Compound & Case & Theory & Spin population summed over all C atoms [electrons] & Spin population summed over all Si atoms [electrons] & Spin population summed over all W atoms [electrons] \\
\hline
4H-SiC & tungsten substitutional on silicon, 4H polytype, charge 0, spin 1, on the quasi-cubic site of Si, about C3v symmetry & r²SCAN on HSE06 geometries & 0.31 & 0.33 & 1.36 \\